Simulation summary

With r2SCAN, we obtain for Pt<sub>4</sub>AgBi (space group F-43m) an interband ε2 (3 eV) of 18 and an interband ε2 (5 eV) of 7.6.
Calculations on Sm<sub>2</sub>Rh<sub>3</sub>Ge (space group R-3m) with r2SCAN yield an interband ε2 (3 eV) of 14 and an interband ε2 (5 eV) of 8.5.
Calculations on HfIr<sub>4</sub>Zn<sub>2</sub>Ga (space group P4/mmm) with r2SCAN yield an interband ε2 (3 eV) of 16 and an interband ε2 (5 eV) of 10.
With r2SCAN, we obtain for Y<sub>3</sub>Mg<sub>3</sub>IrPt<sub>2</sub> (space group P-62m) an interband ε2 (3 eV) of 12 and an interband ε2 (5 eV) of 5.6.
With r2SCAN, we obtain for Ag<sub>2</sub>Au<sub>8</sub>Sb (space group P4/mmm) an interband ε2 (0.5 eV) of 146, an interband ε2 (0.75 eV) of 66, an interband ε2 (1 eV) of 35, an interband ε2 (1.25 eV) of 18, an interband ε2 (1.5 eV) of 11 and an interband ε2 (2 eV) of 9.7.
Calculations on La<sub>2</sub>Ni<sub>3</sub>CuGa<sub>4</sub> (space group P-4m2) with r2SCAN yield an interband ε2 (0.5 eV) of 84, an interband ε2 (0.75 eV) of 49, an interband ε2 (1 eV) of 36, an interband ε2 (1.25 eV) of 21, an interband ε2 (1.5 eV) of 21 and an interband ε2 (2 eV) of 13.
With r2SCAN, we obtain for CaAu2Ga3 (space group C2/m) an interband ε2 (0.5 eV) of 104, an interband ε2 (0.75 eV) of 71, an interband ε2 (1 eV) of 50, an interband ε2 (1.25 eV) of 35, an interband ε2 (1.5 eV) of 25 and an interband ε2 (2 eV) of 23.
With r2SCAN, we obtain for ω-Hf an interband ε2 (3 eV) of 17 and an interband ε2 (5 eV) of 7.9.
Calculations on La<sub>5</sub>Ru<sub>2</sub>Ir (space group I4/mcm) with r2SCAN yield an interband ε2 (3 eV) of 17 and an interband ε2 (5 eV) of 6.7.
With r2SCAN+rVV10, we obtain for Sn<sub>4</sub>Bi (space group R-3m) an interband ε2 (0.5 eV) of 123, an interband ε2 (0.75 eV) of 68, an interband ε2 (1 eV) of 46, an interband ε2 (1.25 eV) of 35, an interband ε2 (1.5 eV) of 32 and an interband ε2 (2 eV) of 27.
Calculations on InZr<sub>4</sub>S<sub>8</sub> (space group R-3m) with r2SCAN+rVV10 yield an interband ε2 (0.5 eV) of 10, an interband ε2 (0.75 eV) of 3.6, an interband ε2 (1 eV) of 2.7, an interband ε2 (1.25 eV) of 3.1, an interband ε2 (1.5 eV) of 3.3 and an interband ε2 (2 eV) of 3.3.
With r2SCAN, we obtain for SrMgGa<sub>3</sub> (space group Cmcm) an interband ε2 (3 eV) of 16 and an interband ε2 (5 eV) of 5.1.
Calculations on HfPd<sub>5</sub>Zn<sub>4</sub> (space group P4/mmm) with r2SCAN yield an interband ε2 (0.5 eV) of 71, an interband ε2 (0.75 eV) of 40, an interband ε2 (1 eV) of 39, an interband ε2 (1.25 eV) of 25, an interband ε2 (1.5 eV) of 16 and an interband ε2 (2 eV) of 9.0.
Calculations on SrCaAgZn (space group Amm2) with r2SCAN yield an interband ε2 (3 eV) of 3.8 and an interband ε2 (5 eV) of 2.2.
With r2SCAN+rVV10, we obtain for La<sub>2</sub>GaAs (space group Cmcm) an interband ε2 (0.5 eV) of 17, an interband ε2 (0.75 eV) of 13, an interband ε2 (1 eV) of 7.8, an interband ε2 (1.25 eV) of 12, an interband ε2 (1.5 eV) of 11 and an interband ε2 (2 eV) of 12.
Calculations on Sc<sub>3</sub>MgPt<sub>2</sub> (space group Pmc2<sub>1</sub>) with r2SCAN yield an interband ε2 (0.5 eV) of 83, an interband ε2 (0.75 eV) of 44, an interband ε2 (1 eV) of 34, an interband ε2 (1.25 eV) of 21, an interband ε2 (1.5 eV) of 20 and an interband ε2 (2 eV) of 15.